{"compound": "an extra Mg atom in amorphous Si3N4", "system": "charge +2, mean over cells' lowest sites", "method": "r2SCAN", "remark": "a learned potential made the glass; the guest binds to a flaw of the glass in some cells", "Bader charge of Mg [e]": 1.73, "net spin moment [μB]": 0}